Calculated properties

| compound | system | functional | remark | result |
|---|---|---|---|---|
| cubic indium(III) oxide | Nᵢ defect, overall spin moment 1 μB when the defect charge is +4, 0 μB when it is +3, metastable arrangement when it is +3 | DFT (r2SCAN) | the same atoms are lower as another defect; one charge would lose its carrier to a band; such energies were too low in their lab check | vertical emission energy for recombination of a conduction band electron with the defect in charge state +4 0.53 eV |
| α-quartz silicon dioxide | Kᵢ–C_O pair, μ_tot(q = 0) = 1 μB, μ_tot(q = -1) = 0 μB | DD-r2SCAN | such values missed their lab check | vertical emission energy for recombination of a conduction band electron with the defect in charge state 0 3.27 eV; optical ionization energy (vertical) for electron detrapping from charge -1 5.76 eV; classical (Franck-Condon) emission energy for radiative hole capture at charge -1 4.83 eV; Franck-Condon photoionization energy for hole release from charge 0 7.31 eV |
| cubic zinc telluride | Sb_Zn defect, μ_tot(q = +2) = 1 μB, μ_tot(q = +1) = 0 μB | HISS | such values missed their lab check | vertical emission energy for recombination of a conduction band electron with the defect in charge state +2 2.13 eV; optical ionization energy (vertical) for electron detrapping from charge +1 2.55 eV; classical (Franck-Condon) emission energy for radiative hole capture at charge +1 0.09 eV; Franck-Condon photoionization energy for hole release from charge +2 0.50 eV |
| wurtzite gallium(III) nitride | Mn_Ga–Ca_Ga pair, μ_tot(q = +1) = 2 μB, μ_tot(q = 0) = 3 μB | hybrid DFT (HSE06) | such energies were too low in their lab check | vertical emission energy for recombination of a conduction band electron with the defect in charge state +1 1.61 eV; optical ionization energy (vertical) for electron detrapping from charge 0 3.01 eV; classical (Franck-Condon) emission energy for radiative hole capture at charge 0 0.21 eV; Franck-Condon photoionization energy for hole release from charge +1 1.60 eV |